Task: estimate the r²SCAN result for (10-10) cleavage through a layer of substitutional V on Ta sites in hexagonal tantalum nitride (P-6m2) (WC prototype, 2.95 V/nm², i.e. 1 per 4 primitive 2D cells, no net cell charge, cleavage between planes spaced 1.70 Å, N-terminated versus Ta-terminated faces, V on the Ta-terminated face after relaxation) (remark: r2SCAN probably overstates the clean faces' magnetism).
Answer: q<sub>Bader</sub>(V) 1.34 e, nearest V–N separation 2.083 Å, V height above the topmost host atom -0.41 Å and local magnetic moment on V 0.86 μB